DFT results

## aqueous [Ga(CH2N5)(CH3N5)(OH)2(H2O)], trigonal bipyramidal, singlet, ligand bound by 2 ring N, protonated at ring N; ligand, in any protonation state: 5-aminotetrazolate
B3LYP-D4/C-PCM with no outer waters results
O–H bond length of the H with the most positive partial charge: 0.971 angstrom
vibrational ZPE: 447.5 kJ mol⁻¹
number of atoms coordinated to Ga: 5

## aqueous [Fe(C5H7O2)(OH)(H2O)2], distorted trigonal bipyramidal, quintet, ligand bound by 2 carbonyl O; ligand, in any protonation state: acetylacetonate
B3LYP-D4/C-PCM with no outer waters results
O–H bond length of the H with the most positive partial charge: 0.971 angstrom
vibrational ZPE: 448.9 kJ mol⁻¹
number of atoms coordinated to Fe: 5

## [Ru(C3H2O4)(OH)(H2O)4]⁻ in aqueous solution, octahedral, singlet, ligand bound by 1 carboxyl O; ligand, in any protonation state: malonate
B3LYP-D4/C-PCM with no outer waters results
O–H bond length of the H with the most positive partial charge: 0.972 angstrom
vibrational ZPE: 440.7 kJ mol⁻¹
number of atoms coordinated to Ru: 6

## [WF(OH)5]²⁻(aq), octahedral, triplet
B3LYP-D4/C-PCM with no outer waters results
O–H bond length of the H with the most positive partial charge: 0.970 angstrom
vibrational ZPE: 169.4 kJ mol⁻¹
number of atoms coordinated to W: 6